1. Ba₄Al₃Ge₅ (barium aluminum germanide) (P-6m2): DFT-r2SCAN Ge 4p electron count per atom (filled states) 3.4, normalized first moment of the occupied Ge 4p projected density of states about EF -2.79 eV
2. Li2PuAt6 (P-31m): r2SCAN+rVV10 Pu 6d electron count per atom (filled states) 2.3, band center ε_6d − E_VBM of occupied Pu states -3.20 eV, Pu 5f electron count per atom (filled states) 5.1, band center ε_5f − E_VBM of occupied Pu states -1.27 eV, At 6p electron count per atom (filled states) 5.2, band center ε_6p − E_VBM of occupied At states -1.38 eV
3. BaB₂C₂ (P4/mbm): DFT-r2SCAN Ba 5p electron count per atom (filled states) 5.9, normalized first moment of the occupied Ba 5p projected density of states about EF -12.78 eV, B 2p electron count per atom (filled states) 2.3, C 2p electron count per atom (filled states) 3.6, normalized first moment of the occupied C 2p projected density of states about EF -3.18 eV
4. CoRhSb₂ (cobalt rhodium antimonide) (Pmma): DFT-r2SCAN Co 3d electron count per atom (filled states) 8.0, normalized first moment of the occupied Co 3d projected density of states about EF -1.83 eV, Rh 4d electron count per atom (filled states) 8.5, normalized first moment of the occupied Rh 4d projected density of states about EF -2.80 eV, Sb 5s electron count per atom (filled states) 1.6, normalized first moment of the occupied Sb 5s projected density of states about EF -9.99 eV